DFT results

## amorphous In-Ga-Zn oxide (In:Ga:Zn = 1:3:6), O atom (of a hydroxyl; neighbours Ga at 1.98 Å (which has 4 O), Zn at 2.07 Å (5 O), Zn at 2.10 Å (4 O); H at 0.975 Å; 0.97 Å from the defect) at interstitial H (charge -1; as a hydroxyl; nearest metals Ga at 2.4 Å, Zn at 2.5 Å, Zn at 2.6 Å, Zn at 2.7 Å and Ga at 2.9 Å)
HSE06 ΔSCF on r²SCAN geometries results
remark: a learned potential made the glass; metals trap two of the electrons, and in HSE06 such forms are almost never as stable as charge +1; includes a lasting rearrangement of the glass; without the cell's charged background, about 0.2 eV higher per unit of positive charge
core-level O 1s binding-energy shift (relative to its element's mean in the defect-free film): 2.14 eV

## amorphous 1:2:1 indium-gallium-zinc oxide, O atom (of a hydroxyl; neighbours Ga at 1.89 Å (which has 4 O), In at 2.31 Å (6 O); H at 1.003 Å; 1.0 Å from the defect) at interstitial H (charge -1; as a hydroxyl; nearest metals Ga at 2.3 Å, In at 2.5 Å, Ga at 2.6 Å, In at 2.8 Å and Ga at 2.9 Å)
r²SCAN ΔSCF results
remark: a learned potential made the glass; it may ionize in a larger cell; metals trap two of the electrons, and in HSE06 such forms are almost never as stable as charge +1; includes a lasting rearrangement of the glass; without the cell's charged background, about 0.2 eV higher per unit of positive charge
core-level O 1s binding-energy shift (relative to its element's mean in the defect-free film): 1.09 eV